Calculated properties

crystal & symmetry & functional & heat of formation [eV per atom] \\
\hline
Au$_2$HgSiTe$_4$ & #121 & HSE & -0.13 \\